formula & symmetry & system & theory & E_f [eV atom⁻¹] & experiment \\
\hline
MgO₆SiY₂ & P2₁, No. 4 & - & r2SCAN+U & -3.6 & - \\
Ag₂AsLiO₄ & P-42c, No. 112 & - & r²SCAN & -1.1 & - \\
Mn2PtN & I-4m2 & - & r²SCAN & -0.5 & - \\
Ac₈O₁₉Ru₄ & P-4, No. 81 & - & r²SCAN & -2.8 & - \\
ZnScO2 & P3m1 & - & r²SCAN & -2.7 & - \\
CuFeO2 & I213 & - & r2SCAN+U & -1.1 & CuFeO2 (R-3m): formation enthalpy -122.5 kcal/mol, or -1.328 eV/atom (298 K) \\
CoGePd₂ & I4/mmm, No. 139 & - & r²SCAN & -0.2 & - \\
Ba₂F₂Te & I4/mmm, No. 139 & - & r2SCAN+rVV10 & -3.4 & - \\
Ti3C & Fddd & - & r²SCAN & -0.5 & - \\
As₂Ni₂Zn & P-6m2, No. 187 & - & r2SCAN+rVV10 & -0.2 & - \\
CrF₇Mn & C2, No. 5 & - & r2SCAN+U+rVV10 & -2.7 & - \\
LaRuSiO5 & C2/c & - & HSE & -2.6 & - \\
MoO₅Y₂ & Immm, No. 71 & - & r²SCAN & -3.0 & - \\
Ti15CrC8 & R3m & - & GGA-PBEsol & -0.7 & - \\
Cu2Ni2O5 & P2/c & - & r2SCAN+U & -0.9 & - \\
CoF₇NiSc & C222₁, No. 20 & - & r2SCAN+U & -3.1 & - \\
Al₂F₄Se & Fmmm, No. 69 & - & r2SCAN+rVV10 & -3.1 & - \\
BaO₁₂Re₄ & Im-3m, No. 229 & - & r²SCAN & -1.9 & - \\
NbNi₃O₆ & P2₁/c, No. 14 & - & r2SCAN+U & -1.7 & - \\
Cu₂LaPd & Pnma, No. 62 & - & r2SCAN+rVV10 & -0.4 & - \\
Fe3C-type Pd₃Si & - & NM calculation & r²SCAN & -0.6 & Pd3Si (Pnma): formation enthalpy -253 kJ/mol (298 K) \\
K₅N₃Si & P2₁/m, No. 11 & - & r²SCAN & -0.4 & - \\
GeN₂SSi & C2, No. 5 & - & r2SCAN+rVV10 & -0.7 & - \\
AlNi₃O₆ & R3, No. 146 & - & r²SCAN & -1.6 & - \\